Relaxed structures from a DFT study of atomic H adsorbed on Al-terminated θ-CuAl2(001) precovered with 6.8 I per nm²

They can include metastable forms and reference structures, such as a clean host or a free molecule. Learned potentials proposed many of the starting structures, and made any amorphous part.

A slab (Al64Cu24HI10), relaxed in rev-vdW-DF2 with the first 48 atoms held:
99
Lattice="12.0884 0 0 0 12.0884 0 0 0 25" pbc="T T F"
Al 3.979 0.957 6
Al 10.023 0.957 6
Al 0.957 2.065 6
Al 7.001 2.065 6
Al 5.088 3.979 6
Al 11.132 3.979 6
Al 2.065 5.088 6
Al 8.11 5.088 6
Al 3.979 7.001 6
Al 10.023 7.001 6
Al 0.957 8.11 6
Al 7.001 8.11 6
Al 5.088 10.023 6
Al 11.132 10.023 6
Al 2.065 11.132 6
Al 8.11 11.132 6
Cu 0 0 7.218
Cu 6.044 0 7.218
Cu 3.022 3.022 7.218
Cu 9.066 3.022 7.218
Cu 0 6.044 7.218
Cu 6.044 6.044 7.218
Cu 3.022 9.066 7.218
Cu 9.066 9.066 7.218
Al 2.065 0.957 8.435
Al 8.11 0.957 8.435
Al 5.088 2.065 8.435
Al 11.132 2.065 8.435
Al 0.957 3.979 8.435
Al 7.001 3.979 8.435
Al 3.979 5.088 8.435
Al 10.023 5.088 8.435
Al 2.065 7.001 8.435
Al 8.11 7.001 8.435
Al 5.088 8.11 8.435
Al 11.132 8.11 8.435
Al 0.957 10.023 8.435
Al 7.001 10.023 8.435
Al 3.979 11.132 8.435
Al 10.023 11.132 8.435
Cu 0 0 9.653
Cu 6.044 0 9.653
Cu 3.022 3.022 9.653
Cu 9.066 3.022 9.653
Cu 0 6.044 9.653
Cu 6.044 6.044 9.653
Cu 3.022 9.066 9.653
Cu 9.066 9.066 9.653
Al 8.155 5.137 10.685
Al 0.905 8.154 10.713
Al 8.181 11.222 10.729
Al 3.933 0.941 10.795
Al 0.938 2.068 10.835
Al 5.165 3.91 10.794
Al 2.086 5.123 10.8
Al 3.929 6.968 10.778
Al 2.037 11.113 10.842
Al 10.081 0.985 10.908
Al 11.098 3.99 10.871
Al 10.025 7.001 10.868
Al 6.997 8.128 10.866
Al 5.089 10.058 10.885
Al 7.074 2.071 10.978
Al 11.105 10.014 10.954
Cu 6.019 0.102 12.132
Cu 3.025 3.02 12.101
Cu 6.053 6.073 12.087
Cu 12.056 6.066 12.094
Cu 9.036 9.008 12.12
Cu 2.977 9.055 12.07
Cu 12.079 12.038 12.211
Cu 9.158 2.938 12.261
Al 0.882 3.958 12.952
Al 5.012 8.078 13.004
Al 4.105 4.967 13.122
Al 7.151 10.221 13.08
Al 3.922 11.122 13.147
Al 2.018 0.926 13.243
Al 7.45 4.378 13.172
Al 1.57 7.47 13.281
Al 11.065 8.189 13.338
Al 9.964 11.055 13.345
Al 10.073 5.163 13.366
Al 8.034 7.056 13.426
Al 1.117 10.142 13.445
Al 8.046 0.861 13.465
Al 4.672 1.744 13.49
Al 10.923 1.708 13.573
H 0.099 2.919 13.977
I 5.814 3.721 15.161
I 5.383 9.706 15.188
I 2.885 6.226 15.255
I 10.16 9.577 15.624
I 2.742 1.778 15.724
I 11.07 5.293 15.781
I 7.31 0.622 16.006
I 7.457 6.911 16.007
I 1.772 10.127 15.987
I 11.004 1.314 16.114

A slab (Al64Cu24HI10), relaxed in rev-vdW-DF2 with the first 48 atoms held:
99
Lattice="12.0884 0 0 0 12.0884 0 0 0 25" pbc="T T F"
Al 3.979 0.957 6
Al 10.023 0.957 6
Al 0.957 2.065 6
Al 7.001 2.065 6
Al 5.088 3.979 6
Al 11.132 3.979 6
Al 2.065 5.088 6
Al 8.11 5.088 6
Al 3.979 7.001 6
Al 10.023 7.001 6
Al 0.957 8.11 6
Al 7.001 8.11 6
Al 5.088 10.023 6
Al 11.132 10.023 6
Al 2.065 11.132 6
Al 8.11 11.132 6
Cu 0 0 7.218
Cu 6.044 0 7.218
Cu 3.022 3.022 7.218
Cu 9.066 3.022 7.218
Cu 0 6.044 7.218
Cu 6.044 6.044 7.218
Cu 3.022 9.066 7.218
Cu 9.066 9.066 7.218
Al 2.065 0.957 8.435
Al 8.11 0.957 8.435
Al 5.088 2.065 8.435
Al 11.132 2.065 8.435
Al 0.957 3.979 8.435
Al 7.001 3.979 8.435
Al 3.979 5.088 8.435
Al 10.023 5.088 8.435
Al 2.065 7.001 8.435
Al 8.11 7.001 8.435
Al 5.088 8.11 8.435
Al 11.132 8.11 8.435
Al 0.957 10.023 8.435
Al 7.001 10.023 8.435
Al 3.979 11.132 8.435
Al 10.023 11.132 8.435
Cu 0 0 9.653
Cu 6.044 0 9.653
Cu 3.022 3.022 9.653
Cu 9.066 3.022 9.653
Cu 0 6.044 9.653
Cu 6.044 6.044 9.653
Cu 3.022 9.066 9.653
Cu 9.066 9.066 9.653
Al 8.164 5.15 10.675
Al 0.899 8.151 10.698
Al 8.178 11.216 10.729
Al 3.942 0.952 10.793
Al 0.947 2.05 10.808
Al 5.167 3.916 10.793
Al 11.139 3.955 10.802
Al 3.906 6.957 10.779
Al 2.048 11.13 10.803
Al 10.086 0.961 10.923
Al 2.043 5.085 10.871
Al 10.049 7.006 10.865
Al 7.021 8.133 10.871
Al 11.095 10.011 10.949
Al 5.107 10.052 10.869
Al 7.061 2.073 10.955
Cu 6.026 0.12 12.136
Cu 3.036 3.029 12.106
Cu 12.043 6.037 12.086
Cu 6.054 6.085 12.083
Cu 2.961 9.085 12.08
Cu 9.139 2.924 12.219
Cu 9.082 8.968 12.177
Cu 0.013 11.991 12.23
Al 0.769 3.797 12.999
Al 5.04 8.124 12.979
Al 7.446 4.363 13.147
Al 4.088 5.002 13.101
Al 7.21 10.266 13.115
Al 3.941 11.2 13.105
Al 1.54 7.475 13.227
Al 1.966 1.066 13.318
Al 10.097 5.029 13.3
Al 9.991 11.084 13.317
Al 8.082 0.894 13.439
Al 7.992 7.026 13.444
Al 4.702 1.811 13.489
Al 11.042 1.839 13.517
Al 1.355 10.346 13.553
Al 10.792 7.796 13.657
H 0.302 8.603 13.914
I 5.846 3.779 15.171
I 2.874 6.271 15.224
I 5.38 9.791 15.172
I 10.134 9.778 15.665
I 2.921 1.712 15.787
I 11.056 5.789 15.751
I 7.427 0.699 15.998
I 7.415 6.988 16.025
I 11.1 1.703 16.086
I 1.779 10.122 16.114

A slab (Al64Cu24HI10), relaxed in rev-vdW-DF2 with the first 48 atoms held:
99
Lattice="12.0884 0 0 0 12.0884 0 0 0 25" pbc="T T F"
Al 3.979 0.957 6
Al 10.023 0.957 6
Al 0.957 2.065 6
Al 7.001 2.065 6
Al 5.088 3.979 6
Al 11.132 3.979 6
Al 2.065 5.088 6
Al 8.11 5.088 6
Al 3.979 7.001 6
Al 10.023 7.001 6
Al 0.957 8.11 6
Al 7.001 8.11 6
Al 5.088 10.023 6
Al 11.132 10.023 6
Al 2.065 11.132 6
Al 8.11 11.132 6
Cu 0 0 7.218
Cu 6.044 0 7.218
Cu 3.022 3.022 7.218
Cu 9.066 3.022 7.218
Cu 0 6.044 7.218
Cu 6.044 6.044 7.218
Cu 3.022 9.066 7.218
Cu 9.066 9.066 7.218
Al 2.065 0.957 8.435
Al 8.11 0.957 8.435
Al 5.088 2.065 8.435
Al 11.132 2.065 8.435
Al 0.957 3.979 8.435
Al 7.001 3.979 8.435
Al 3.979 5.088 8.435
Al 10.023 5.088 8.435
Al 2.065 7.001 8.435
Al 8.11 7.001 8.435
Al 5.088 8.11 8.435
Al 11.132 8.11 8.435
Al 0.957 10.023 8.435
Al 7.001 10.023 8.435
Al 3.979 11.132 8.435
Al 10.023 11.132 8.435
Cu 0 0 9.653
Cu 6.044 0 9.653
Cu 3.022 3.022 9.653
Cu 9.066 3.022 9.653
Cu 0 6.044 9.653
Cu 6.044 6.044 9.653
Cu 3.022 9.066 9.653
Cu 9.066 9.066 9.653
Al 3.938 0.915 10.719
Al 8.165 5.142 10.713
Al 3.866 6.938 10.747
Al 0.86 8.198 10.696
Al 10.12 0.974 10.837
Al 5.145 3.915 10.798
Al 7.016 8.089 10.829
Al 8.14 11.152 10.758
Al 0.971 2.075 10.887
Al 7.006 2.079 10.892
Al 11.153 3.991 10.868
Al 1.997 5.07 10.884
Al 10.011 7.026 10.889
Al 5.112 10.034 10.85
Al 2.052 11.127 10.858
Al 11.05 10.068 11.05
Cu 9.151 3.004 12.127
Cu 3.022 3.054 12.099
Cu 6.07 6.012 12.093
Cu 12.047 6.083 12.111
Cu 2.986 9.098 12.06
Cu 6.107 12.075 12.142
Cu 8.98 9.041 12.202
Cu 0.093 12.087 12.222
Al 8.39 0.826 12.919
Al 5.09 8.089 12.857
Al 3.961 5.133 12.961
Al 3.937 11.201 13.142
Al 4.798 1.788 13.184
Al 0.895 3.976 13.235
Al 7.362 4.237 13.184
Al 1.646 7.439 13.23
Al 11.187 2.07 13.296
Al 10.11 5.051 13.347
Al 8.109 6.904 13.347
Al 11.111 8.185 13.264
Al 2.068 1.106 13.443
Al 1.138 10.143 13.446
H 7.947 9.505 13.497
Al 10.308 11.204 13.719
Al 7.197 10.932 14.126
I 6.035 3.085 15.2
I 5.134 9.324 15.166
I 2.892 6.144 15.274
I 10.645 1.169 15.743
I 10.267 9.245 15.677
I 2.234 2.21 15.846
I 11.106 5.032 15.796
I 7.464 6.615 15.904
I 1.717 10.435 15.981
I 7.279 11.775 16.603

A slab (Al64Cu24HI10), relaxed in rev-vdW-DF2 with the first 48 atoms held:
99
Lattice="12.0884 0 0 0 12.0884 0 0 0 25" pbc="T T F"
Al 3.979 0.957 6
Al 10.023 0.957 6
Al 0.957 2.065 6
Al 7.001 2.065 6
Al 5.088 3.979 6
Al 11.132 3.979 6
Al 2.065 5.088 6
Al 8.11 5.088 6
Al 3.979 7.001 6
Al 10.023 7.001 6
Al 0.957 8.11 6
Al 7.001 8.11 6
Al 5.088 10.023 6
Al 11.132 10.023 6
Al 2.065 11.132 6
Al 8.11 11.132 6
Cu 0 0 7.218
Cu 6.044 0 7.218
Cu 3.022 3.022 7.218
Cu 9.066 3.022 7.218
Cu 0 6.044 7.218
Cu 6.044 6.044 7.218
Cu 3.022 9.066 7.218
Cu 9.066 9.066 7.218
Al 2.065 0.957 8.435
Al 8.11 0.957 8.435
Al 5.088 2.065 8.435
Al 11.132 2.065 8.435
Al 0.957 3.979 8.435
Al 7.001 3.979 8.435
Al 3.979 5.088 8.435
Al 10.023 5.088 8.435
Al 2.065 7.001 8.435
Al 8.11 7.001 8.435
Al 5.088 8.11 8.435
Al 11.132 8.11 8.435
Al 0.957 10.023 8.435
Al 7.001 10.023 8.435
Al 3.979 11.132 8.435
Al 10.023 11.132 8.435
Cu 0 0 9.653
Cu 6.044 0 9.653
Cu 3.022 3.022 9.653
Cu 9.066 3.022 9.653
Cu 0 6.044 9.653
Cu 6.044 6.044 9.653
Cu 3.022 9.066 9.653
Cu 9.066 9.066 9.653
Al 3.97 0.926 10.742
Al 9.996 6.964 10.719
Al 2.09 11.166 10.724
Al 8.115 5.116 10.751
Al 3.964 7.009 10.835
Al 8.125 11.124 10.836
Al 10.027 0.987 10.892
Al 0.933 2.061 10.867
Al 6.994 2.098 10.903
Al 5.095 3.943 10.902
Al 11.153 3.984 10.869
Al 2.062 5.057 10.89
Al 0.949 8.147 10.882
Al 6.974 8.099 10.888
Al 5.114 10.032 10.888
Al 11.14 9.985 10.881
Cu 12.051 0.003 12.131
Cu 2.976 2.959 12.109
Cu 9.109 3.087 12.114
Cu 0.04 6.04 12.128
Cu 9.011 9.009 12.107
Cu 3.079 9.127 12.11
Cu 6.015 6.042 12.151
Cu 6.074 12.085 12.151
Al 8.203 0.992 13.174
Al 4.75 1.752 13.239
Al 3.887 5.05 13.174
Al 2.107 7.054 13.168
Al 10.826 7.789 13.191
Al 1.264 10.346 13.201
Al 9.984 11.077 13.172
Al 11.151 2.08 13.321
Al 0.938 3.965 13.321
Al 7.333 4.291 13.258
Al 8.113 6.964 13.324
Al 3.985 11.169 13.338
Al 1.932 0.994 13.42
Al 10.163 5.051 13.422
Al 4.909 7.924 13.367
Al 7.183 10.212 13.373
H 6.056 9.056 13.943
I 0.006 9.054 15.225
I 6.043 3 15.251
I 9.628 1.667 15.544
I 2.472 4.363 15.541
I 3.615 7.819 15.688
I 8.488 10.292 15.691
I 7.317 6.689 15.822
I 4.778 11.405 15.837
I 1.232 0.807 15.948
I 10.867 5.223 15.949

A slab (Al64Cu24I10), relaxed in rev-vdW-DF2 with the first 48 atoms held:
98
Lattice="12.0884 0 0 0 12.0884 0 0 0 25" pbc="T T F"
Al 3.979 0.957 6
Al 10.023 0.957 6
Al 0.957 2.065 6
Al 7.001 2.065 6
Al 5.088 3.979 6
Al 11.132 3.979 6
Al 2.065 5.088 6
Al 8.11 5.088 6
Al 3.979 7.001 6
Al 10.023 7.001 6
Al 0.957 8.11 6
Al 7.001 8.11 6
Al 5.088 10.023 6
Al 11.132 10.023 6
Al 2.065 11.132 6
Al 8.11 11.132 6
Cu 0 0 7.218
Cu 6.044 0 7.218
Cu 3.022 3.022 7.218
Cu 9.066 3.022 7.218
Cu 0 6.044 7.218
Cu 6.044 6.044 7.218
Cu 3.022 9.066 7.218
Cu 9.066 9.066 7.218
Al 2.065 0.957 8.435
Al 8.11 0.957 8.435
Al 5.088 2.065 8.435
Al 11.132 2.065 8.435
Al 0.957 3.979 8.435
Al 7.001 3.979 8.435
Al 3.979 5.088 8.435
Al 10.023 5.088 8.435
Al 2.065 7.001 8.435
Al 8.11 7.001 8.435
Al 5.088 8.11 8.435
Al 11.132 8.11 8.435
Al 0.957 10.023 8.435
Al 7.001 10.023 8.435
Al 3.979 11.132 8.435
Al 10.023 11.132 8.435
Cu 0 0 9.653
Cu 6.044 0 9.653
Cu 3.022 3.022 9.653
Cu 9.066 3.022 9.653
Cu 0 6.044 9.653
Cu 6.044 6.044 9.653
Cu 3.022 9.066 9.653
Cu 9.066 9.066 9.653
Al 8.148 5.13 10.689
Al 0.908 8.149 10.71
Al 8.178 11.221 10.722
Al 3.932 0.95 10.797
Al 0.933 2.079 10.803
Al 5.162 3.918 10.781
Al 3.905 6.942 10.775
Al 2.043 11.122 10.83
Al 10.078 0.978 10.919
Al 11.107 3.99 10.855
Al 2.035 5.081 10.892
Al 10.02 6.997 10.864
Al 7 8.134 10.862
Al 11.1 10.009 10.939
Al 5.096 10.064 10.88
Al 7.066 2.072 10.957
Cu 6.004 0.127 12.146
Cu 3.022 3.03 12.117
Cu 6.075 6.078 12.092
Cu 12.053 6.058 12.103
Cu 9.039 9.013 12.124
Cu 2.981 9.063 12.067
Cu 9.148 2.94 12.245
Cu 0 12.014 12.191
Al 5.025 8.094 12.985
Al 0.766 3.832 13.06
Al 4.142 4.958 13.133
Al 7.198 10.281 13.111
Al 3.871 11.168 13.121
Al 7.513 4.42 13.208
Al 1.925 1.043 13.313
Al 1.59 7.46 13.269
Al 11.076 8.185 13.328
Al 9.994 11.09 13.335
Al 8.071 0.897 13.45
Al 10.143 5.116 13.415
Al 8.071 7.072 13.429
Al 4.653 1.767 13.512
Al 11.071 1.837 13.511
Al 1.131 10.15 13.45
I 5.877 3.739 15.175
I 2.902 6.203 15.243
I 5.407 9.738 15.166
I 10.186 9.614 15.616
I 2.933 1.675 15.796
I 11.1 5.299 15.845
I 7.434 0.647 16.011
I 11.145 1.37 16.038
I 7.505 6.95 16.011
I 1.791 10.079 15.991
